When Li on Ga's site next to interstitial H in β-Ga2O3 in C2/m (charge 0, spin 1/2, on the Ga site with 4 O at a mean 1.84 Å, about C1 symmetry, nucleus: Ga with 4 O at 1.82 to 1.89 Å, 1.89 Å from the atom with the most spin) is calculated with DD-PBE0 on HSE06 geometries (remark: the sign means little, as η is near 1), the quadrupole coupling eQVzz/h of ⁶⁹Ga is -23.3 MHz.
We ran DD-PBE0 on HSE06 geometries on the arsenic-arsenic pair (As_N–As_N) in gallium mononitride (charge +1, spin 1/2, about Cs symmetry, nucleus: Ga with 2 N at 1.87 Å and 2 As at 2.29 Å, 2.29 Å from the atom with the most spin) and found that its quadrupole coupling eQVzz/h of ⁶⁹Ga is -40.4 MHz and its net spin on the atom (in its Voronoi cell) is 0.060 electrons.